- ordered Ge0.5Si2.5C in P3m1: GFN1-xTB (tight binding) density of electronic states g(E) within roughly 0.4 eV on either side of the Fermi level 0.163 states/eV per atom
- TiTa2Sb in P42/mmc, point defect Hf_Ti, 1 in 8: LAK density of electronic states g(E) within roughly 0.4 eV on either side of the Fermi level 0.901 states/eV per atom
- Ni7As2Te in I4/mmm: PBEsol density of electronic states g(E) within roughly 0.4 eV on either side of the Fermi level 0.725 states/eV per atom
- Ta3WS7Se in Cm, neutral S interstitial, 36-atom cell: r²SCAN+rVV10 density of electronic states g(E) within roughly 0.4 eV on either side of the Fermi level 0.473 states/eV per atom